Calculations on AgAlGeSe4 (I-4) with HSE06 yield an ε$_∞$ of 6.64, an index of refraction of 2.58, a double refraction of 0.011, a reflectance in the transparent region below the gap of 0.194 and an electronic polarizability of 27.1 Å³ per formula unit. With r²SCAN+rVV10, we obtain for Cs$_5$As$_2$Br$_{12}$ (R-3m) a volume per atom of 38.6 Å³ per atom. Calculations on HoPtAl (Pnma) with r2SCAN yield a ħω_p of 3.7 eV, a Fermi velocity v$_F$ (rms) of 0.48 ×10⁶ m/s, an electronic density of states N(E$_F$) for both spin directions of 0.42 per eV per atom, an EPC constant λ of 0.37, an electron–phonon transport coupling constant λ$_{tr}$ of 0.36 and a λ$_{tr}$-weighted median phonon energy of 11 meV. With r²SCAN+rVV10 and r²SCAN, we obtain for MgInGaSe$_4$ (I-4) a frequency of the most intense IR-active phonon of 274 cm⁻¹, an I$_{IR}$ of the strongest band of 457 km/mol, an infrared intensity sum of 1519 km/mol and a highest infrared-active longitudinal optical mode frequency of 311 cm⁻¹.